Simulation summary

reactant complex of the gas-phase oxidative addition IrCp(CO) + SiH2Cl2 → Ir(SiH2Cl)CpCl(CO), S = 1 by PBE0-D3(BJ)//ωB97X-D3(BJ) (remark: not checked against measurements; strong spin-orbit coupling is left out) => enthalpy at 298 K with respect to the infinitely separated reactants -25.1 kJ mol⁻¹
gaseous GaCl2(NHMe) by PBE0-D3(BJ) => Ga-Cl bond length (central atom to ligand) 2.116 Å, Ga-N bond length (central atom to ligand) 1.781 Å, IAO charge on the central Ga 0.89 e, QTAIM charge on the central Ga 1.63 e
gaseous Al(OEt)2, name: diethoxoaluminium by CCSD(T)//ωB97X-D3(BJ) (remark: not checked against measurements) => vertical ionization potential 7.91 eV, first adiabatic ionization energy (cation relaxes to a rearranged structure) 6.66 eV, E(neutral) − E(anion) with both at the neutral equilibrium geometry 1.11 eV, adiabatic electron affinity 1.58 eV, vertical detachment energy (VDE) of the anion 1.96 eV
Al (space group Fm-3m), vacancy of Al by DFT-PBEsol (remark: this method missed its lab check) => Ω_rel -5.3 Å3, slope of the defect formation energy versus biaxial strain in the (111) plane (tensile positive) 30 meV/%, ∂E_form/∂ε for [100] uniaxial loading with free lateral relaxation, tensile strain positive 8 meV/%